Calculated properties

| formula | system | functional | remark | result |
|---|---|---|---|---|
| amorphous 10:1:1 indium-gallium-zinc oxide | O atom (bonded to 2 In, 1 Ga and 1 Zn; 3.00 Å from the defect) at interstitial H (charge -1; as H on metal; nearest metals Zn at 1.8 Å, In at 2.0 Å, In at 2.1 Å, Zn at 3.2 Å and In at 3.3 Å) | HSE06 on r2SCAN geometries | such values missed their lab check; a learned potential made the glass; usually not the lowest form at this charge; the sign means little, as η is near 1 | ¹⁷O quadrupole coupling C_Q (eQV_zz/h) 2.72 MHz |
| amorphous 2:1:1 indium-gallium-zinc oxide | O atom (bonded to 2 In and 2 Zn; 3.39 Å from the defect) at an O vacancy holding one H (charge -1; as H on metal; the missing O was bonded to 1 Ga and 2 Zn; nearest metals Zn at 1.6 Å, Ga at 1.6 Å, Zn at 2.2 Å, Zn at 2.6 Å and In at 3.3 Å) | r2SCAN | not checked against measurements; a learned potential made the glass; the structure isn't a minimum in HSE06; it may ionize in a larger cell; metals trap two of the electrons, and in HSE06 such forms are almost never as stable as charge +1; without the cell's charged background, about 0.2 eV higher per unit of positive charge; with the core hole its sign may differ | initial-state contribution to the O 1s binding energy shift from the average over O atoms in the defect-free film 0.22 eV; initial-state contribution to the O 1s binding energy shift, referenced to the same atom with no defect present 0.20 eV |